Calculated properties

With B2GP-PLYP-D3(BJ)//ωB97X-D3(BJ), we obtain for gaseous NiCl2(py) (name: dichloro(pyridine)nickel) (remark: not checked against measurements; an electronic state is unsure) a vertical ionization energy of 10.10 eV. Calculations on gaseous MnCl(CO) (name: carbonylchloromanganese) with r²SCAN-D4//ωB97X-D3(BJ) (remark: not checked against measurements) yield a vertical ionization energy of 7.84 eV, an adiabatic ionization energy of 7.49 eV and a vertical electron affinity of 1.15 eV. With CCSD(T)//ωB97X-D3(BJ), we obtain for gaseous Mg(OH) (name: hydroxomagnesium) (remark: not checked against measurements) a vertical ionization energy of 7.47 eV, an adiabatic ionization energy of 7.39 eV, a vertical electron affinity of 1.09 eV, an adiabatic electron affinity of 1.16 eV and an anion vertical detachment energy of 1.23 eV. Calculations on gaseous GeMe3(NHtBu) (name: (tert-butylamino)trimethylgermane) with B2GP-PLYP-D3(BJ)//ωB97X-D3(BJ) (remark: not checked against measurements) yield a vertical ionization energy of 8.06 eV and an adiabatic ionization energy of 7.52 eV. Calculations on gaseous ZrOF (name: fluorooxozirconium) with B2GP-PLYP-D3(BJ)//ωB97X-D3(BJ) (remark: not checked against measurements) yield a vertical ionization energy of 7.19 eV, an adiabatic ionization energy of 7.17 eV, a vertical electron affinity of 1.38 eV, an adiabatic electron affinity of 1.45 eV and an anion vertical detachment energy of 1.46 eV. With r²SCAN-D4//ωB97X-D3(BJ), we obtain for gaseous NbF5(AsH3) (name: (arsine)pentafluoroniobium) (remark: not checked against measurements) a vertical ionization energy of 11.23 eV, an adiabatic ionization energy (the cation is in loosely held pieces) of 9.50 eV, a vertical electron affinity of 0.66 eV, an adiabatic electron affinity of 1.45 eV and an anion vertical detachment energy of 1.98 eV. Calculations on gaseous RuF2Cl2 (name: dichlorodifluororuthenium) with CCSD(T)//ωB97X-D3(BJ) (remark: not checked against measurements; a ground state's spin is unsure) yield a vertical ionization energy of 10.34 eV, an adiabatic ionization energy of 10.19 eV, a vertical electron affinity of 3.27 eV and an adiabatic electron affinity of 4.67 eV. With B2GP-PLYP-D3(BJ)//ωB97X-D3(BJ), we obtain for gaseous Hf(OMe)4(PH3) (name: tetramethoxo(phosphine)hafnium) (remark: not checked against measurements) a vertical ionization energy of 9.08 eV and an adiabatic ionization energy (the cation is rearranged) of 7.54 eV. Calculations on gaseous BCl3(OH2) (name: aquatrichloroboron) with ωB97M-V//ωB97X-D3(BJ) (remark: not checked against measurements) yield a vertical ionization energy of 10.78 eV, an adiabatic ionization energy of 10.22 eV, an adiabatic electron affinity (the anion is in loosely held pieces) of 0.92 eV and an anion vertical detachment energy (the anion is in loosely held pieces) of 5.77 eV. With B2GP-PLYP-D3(BJ)//ωB97X-D3(BJ), we obtain for gaseous Zn(OSiMe3) (name: (trimethylsiloxo)zinc) (remark: not checked against measurements) a vertical ionization energy of 8.54 eV, an adiabatic ionization energy (the cation is rearranged) of 6.05 eV, a vertical electron affinity of 1.62 eV, an adiabatic electron affinity of 1.90 eV and an anion vertical detachment energy of 2.30 eV. Calculations on gaseous LaCl2(OiPr) (name: dichloro(isopropoxo)lanthanum) with ωB97M-V//ωB97X-D3(BJ) (remark: not checked against measurements) yield a vertical ionization energy of 9.96 eV, an adiabatic ionization energy of 9.10 eV, a vertical electron affinity of 0.83 eV, an adiabatic electron affinity of 0.92 eV and an anion vertical detachment energy of 1.07 eV. With ωB97M-V//ωB97X-D3(BJ), we obtain for gaseous ZrCl4(OMe2) (name: tetrachloro(dimethyl ether)zirconium) (remark: not checked against measurements) a vertical ionization energy of 10.97 eV, an adiabatic ionization energy of 9.81 eV, a vertical electron affinity of 0.90 eV, an adiabatic electron affinity of 1.39 eV and an anion vertical detachment energy of 1.72 eV. With ωB97M-V//ωB97X-D3(BJ), we obtain for gaseous Te(OH)(OiPr) (name: hydroxo(isopropoxo)tellurium) (remark: not checked against measurements) a vertical ionization energy of 8.29 eV, an adiabatic ionization energy of 7.92 eV, an adiabatic electron affinity of 1.10 eV and an anion vertical detachment energy of 2.80 eV. Calculations on gaseous InMe2(SiCl3) (name: dimethyl(trichlorosilyl)indium) with PBE0-D3(BJ)//ωB97X-D3(BJ) (remark: not checked against measurements) yield a vertical ionization energy of 8.88 eV, an adiabatic ionization energy of 8.03 eV, a vertical electron affinity of 0.66 eV, an adiabatic electron affinity of 1.30 eV and an anion vertical detachment energy of 2.12 eV. Calculations on gaseous AlCl3(NCMe) (name: (acetonitrile)trichloroaluminium) with ωB97M-V//ωB97X-D3(BJ) (remark: not checked against measurements) yield a vertical ionization energy of 10.57 eV, an adiabatic ionization energy of 9.88 eV, a vertical electron affinity of 0.02 eV, an adiabatic electron affinity of 1.23 eV and an anion vertical detachment energy of 2.92 eV. Calculations on gaseous SiH2Et (name: ethyldihydridosilicon) with B2GP-PLYP-D3(BJ)//ωB97X-D3(BJ) (remark: not checked against measurements) yield a vertical ionization energy of 8.00 eV, an adiabatic ionization energy of 7.06 eV, a vertical electron affinity of 0.56 eV and an anion vertical detachment energy of 1.57 eV. With ωB97M-V//ωB97X-D3(BJ), we obtain for gaseous SiClI3 (name: chlorotriiodosilane) a vertical ionization energy of 9.58 eV. With r²SCAN-D4//ωB97X-D3(BJ), we obtain for gaseous SiF(OH)3 (name: fluorotrihydroxysilane) (remark: not checked against measurements) a vertical ionization energy of 11.49 eV and an adiabatic ionization energy of 10.96 eV. Calculations on gaseous Se2 (name: diselenium) with r²SCAN-D4//ωB97X-D3(BJ) (remark: not checked against measurements) yield a vertical ionization energy of 9.02 eV, an adiabatic ionization energy of 9.00 eV, a vertical electron affinity of 1.65 eV and an anion vertical detachment energy of 1.89 eV. With CCSD(T)//ωB97X-D3(BJ), we obtain for gaseous Ru(CO)(N2) (name: carbonyl(dinitrogen)ruthenium) (remark: not checked against measurements) a vertical ionization energy of 7.45 eV, an adiabatic ionization energy of 7.34 eV, a vertical electron affinity of 1.37 eV, an adiabatic electron affinity of 1.51 eV and an anion vertical detachment energy of 1.54 eV. With ωB97M-V//ωB97X-D3(BJ), we obtain for gaseous In(O2CH)2 (name: bis(formato)indium) (remark: not checked against measurements) a vertical ionization energy of 8.65 eV, an adiabatic ionization energy of 7.45 eV, a vertical electron affinity of 2.04 eV, an adiabatic electron affinity of 2.86 eV and an anion vertical detachment energy of 3.61 eV. Calculations on gaseous [InCl3]2 (name: indium trichloride dimer) with B2GP-PLYP-D3(BJ)//ωB97X-D3(BJ) (remark: not checked against measurements) yield a vertical ionization energy of 11.79 eV, an adiabatic ionization energy of 10.25 eV, a vertical electron affinity of 1.50 eV, an adiabatic electron affinity of 2.75 eV and an anion vertical detachment energy of 4.46 eV. Calculations on gaseous GaCl3(OH2) (name: aquatrichlorogallium) with CCSD(T)//ωB97X-D3(BJ) (remark: not checked against measurements) yield a vertical ionization energy of 11.46 eV, an adiabatic ionization energy of 10.56 eV, a vertical electron affinity of 0.30 eV, an adiabatic electron affinity (the anion is in loosely held pieces) of 1.45 eV and an anion vertical detachment energy (the anion is in loosely held pieces) of 3.60 eV. With B2GP-PLYP-D3(BJ)//ωB97X-D3(BJ), we obtain for gaseous Ti(SiH3)(OMe)3 (name: trimethoxo(silyl)titanium) (remark: not checked against measurements) a vertical ionization energy of 8.31 eV, an adiabatic ionization energy (the cation is rearranged) of 6.30 eV, an adiabatic electron affinity of 0.61 eV and an anion vertical detachment energy of 1.44 eV.